Calculated properties

Q: What does DFT-r2SCAN give for the (001) surface of galena (PbS) (Fm-3m) (18.0 Å film)?
A: The electron affinity χ is 3.15 eV.
In the lab, PbS (Fm-3m) shows an electron affinity of 4.6 eV (300 K).

Task: estimate the r²SCAN+D3(BJ) result for the (11-20) surface of GaAl2PAs2 (P3m1) (7.9 Å film).
Answer: electron affinity χ 4.19 eV

Task: estimate the TPSS result for the (100) face of β-silver selenide (film 9.0 angstroms in thickness).
Answer: electron affinity χ 4.15 eV

Q: What does r²SCAN+rVV10 give for a sheet of PbSb2Te4 (R-3m) (2 layers)?
A: The electron affinity χ is 4.33 eV.